Computed values

- the second intermediate in the aqueous cleavage of the Ti-O bond of Ti(OSiH3)2(OH)-OSiH3 (a cluster model of a silicate of Ti) by HF with H3O⁺, 3 further explicit waters, etchant at 1 mol/L, its parts already together, a path on which the metal first binds the new group; at this point: with the bond whole and a new group other than water on the metal: B3LYP-D4/C-PCM Ti-O distance (bond to the leaving group) 2.113 Å, Ti-F distance (new bond) 1.817 Å, angle between the new bond and the bond to the leaving group 166 degrees
- gas-phase protolysis Ti(CH3)2Cp2 + CH3OH → Ti(CH3O)(CH3)2Cp + CpH: ωB97X-D3(BJ) Ti-O distance (new bond in the first product) 1.78 Å, Ti-O Mayer bond order (new bond in the first product) 1.04, Hirshfeld charge on the Ti in the first product 0.45 e, H-C distance (new bond in the second product) 1.11 Å, H-C Mayer bond order (new bond in the second product) 0.92
- the gas-phase protolysis Ti(OH)2I2 + H2O → Ti(OH)3I + HI: ωB97X-D3(BJ) Ti-O distance (new bond in the first product) 1.78 Å, Ti-O Mayer bond order (new bond in the first product) 1.12, Hirshfeld charge on the Ti in the first product 0.58 e, H-I distance (new bond in the second product) 1.61 Å, H-I Mayer bond order (new bond in the second product) 0.99
- second intermediate in the aqueous cleavage of the Ti-O bond of Ti(OH)3-OSi(OH)3 (a cluster model of a silicate of Ti) by HF, 3 further explicit waters, etchant at 1 mol/L, a path on which the metal first binds the new group; at this point: with the bond whole and a new group other than water on the metal: B3LYP-D4/C-PCM Ti-O distance (bond to the leaving group) 2.541 Å, angle between the new bond and the bond to the leaving group 83 degrees